First-principles data

r2SCAN ΔSCF on r2SCAN+rVV10 geometries run on amorphous InGaZnO4 with 6.9 OH per nm², surface Ga atom (bonded to 4 O, and to N of the adsorbate; 1.0 Å below the adsorbate-free surface's top heavy atom) beside the adsorbed product of the step O-Zr(NMe2)3* + H2O → O-Zr(NMe2)2(OH)* + HNMe2 (earlier: Zr(NMe2)4 binds at O-H and loses NMe2 as HNMe2), coverage 0.86 per nm² (remark: its lab check passed, but had no case like this; one small patch, and a learned potential made the glass; the surface is metastable, as it has a lower form; its calibration, in a metal, may not carry over; the product may have lower forms) finished: Ga 2p3/2 BE (vs. E_vac of the adsorbate-free surface, one-point calibration to experiment) = 1121.78 eV
HSE06 ΔSCF on r2SCAN+rVV10 geometries run on β-Si3N4(10-10) with 4.5 NH2 and 4.5 NH per nm², Ga atom (bonded to 3 C, and to N of the surface) of intact adsorbed GaMe3, coverage 0.76 per nm² (remark: its lab check passed, but had no case like this; its calibration, in a metal, may not carry over) finished: Ga 2p3/2 BE (vs. E_vac of the adsorbate-free surface, one-point calibration to experiment) = 1120.41 eV
PBEsol ΔSCF on r2SCAN+rVV10 geometries run on bare β-Ga2O3(010), surface Ga atom (bonded to 3 O, and to Cl of the adsorbate; 0.2 Å below the adsorbate-free surface's top heavy atom) beside intact adsorbed HfCl4, coverage 0.73 per nm² (remark: its lab check passed, but had no case like this; the surface is metastable, as it has a lower form; its calibration, in a metal, may not carry over; at best metastable, as a reacted form is lower; a bond of the surface opens) finished: Ga 2p3/2 BE (vs. E_vac of the adsorbate-free surface, one-point calibration to experiment) = 1123.15 eV
r2SCAN ΔSCF on r2SCAN+rVV10 geometries run on hydroxylated wurtzite ZnO(0001) (5.6 bridging OH/nm²), Ga atom (in C2H7GaNO; bonded to O and N, and to 2 O of the surface) of the adsorbed product of the step O-Ga(NMe2)2* + H2O → O-Ga(NMe2)(OH)* + HNMe2 (earlier: Ga(NMe2)3 monomer binds at O-H and loses NMe2 as HNMe2), surface concentration Γ = 0.92 nm⁻² (remark: its lab check passed, but had no case like this; the slab has an unscreened polarization field; the slab's own field lowers the top's lines by roughly 0.2 eV against the substrate's; its calibration, in a metal, may not carry over; the product may have lower forms) finished: Ga 2p3/2 BE (vs. E_vac of the adsorbate-free surface, one-point calibration to experiment) = 1119.87 eV
PBEsol ΔSCF on r2SCAN+rVV10 geometries run on GaN(10-10), with one NH2 on each top Ga and one H on each top N, surface Ga atom (bonded to 3 N, and to N of the adsorbate; 1.8 Å below the adsorbate-free surface's top heavy atom) beside the adsorbed product of the step NH2* + N2H4 → NHNH2* + NH3, coverage 1.01 per nm² (remark: its lab check passed, but had no case like this; its calibration, in a metal, may not carry over; the product may have lower forms) finished: Ga 2p3/2 BE (vs. E_vac of the adsorbate-free surface, one-point calibration to experiment) = 1120.93 eV
HSE06 ΔSCF on r2SCAN+rVV10 geometries run on bare a-Al2O3 surface, Ga atom (in C2H6Ga; bonded to 2 C, and to 2 O of the surface) of reacted GaMe3 (split into C2H6Ga (on O) and CH3 (on Al)), surface concentration Γ = 0.90 nm⁻² (remark: its lab check passed, but had no case like this; one small patch, and a learned potential made the glass; its calibration, in a metal, may not carry over; other products may be lower) finished: Ga 2p3/2 BE (vs. E_vac of the adsorbate-free surface, one-point calibration to experiment) = 1122.94 eV
HSE06 ΔSCF on r2SCAN+rVV10 geometries run on pristine GaAs (110) facet, surface Ga atom (bonded to 3 As, and to O of the adsorbate; 0.5 Å below the adsorbate-free surface's top heavy atom) beside reacted H2O2 (split into H2O (on Ga) and O (on As and Ga)), surface concentration Γ = 0.74 nm⁻² (remark: its lab check passed, but had no case like this; its calibration, in a metal, may not carry over; other products may be lower) finished: Ga 2p3/2 BE (vs. E_vac of the adsorbate-free surface, one-point calibration to experiment) = 1121.94 eV
HSE06 ΔSCF on r2SCAN+rVV10 geometries run on OH/H-terminated Si(100)-(2×1) (one of each per dimer, all OH on the same side of the dimer row), Ga atom (bonded to 3 Cl, and to O of the surface) of intact adsorbed GaCl3, surface concentration Γ = 0.85 nm⁻² (remark: its lab check passed, but had no case like this; the surface is metastable, as it has a lower form; its calibration, in a metal, may not carry over) finished: Ga 2p3/2 BE (vs. E_vac of the adsorbate-free surface, one-point calibration to experiment) = 1123.34 eV
r2SCAN ΔSCF on r2SCAN+rVV10 geometries run on amorphous Si2N2O with 1.7 NH2, 3.4 OH and 3.4 NH per nm², Ga atom (bonded to 3 C, and to O of the surface) of intact adsorbed GaMe3, coverage 0.85 per nm² (remark: its lab check passed, but had no case like this; one small patch, and a learned potential made the glass; the surface is metastable, as it has a lower form; its calibration, in a metal, may not carry over) finished: Ga 2p3/2 BE (vs. E_vac of the adsorbate-free surface, one-point calibration to experiment) = 1121.29 eV
PBEsol ΔSCF on r2SCAN+rVV10 geometries run on Ir(111), with a quarter layer of O in fcc hollows (2×2), Ga atom (in Cl2Ga; bonded to 2 Cl, and to 2 Ir of the surface) of reacted GaCl3 (split into Cl2Ga (on Ir) and Cl (on Ir)), coverage 0.98 per nm² (remark: its lab check passed, but had no case like this; its calibration, in a metal, may not carry over; other products may be lower) finished: Ga 2p3/2 binding energy (referenced to the Fermi level, calibrated to one measured line) = 1116.70 eV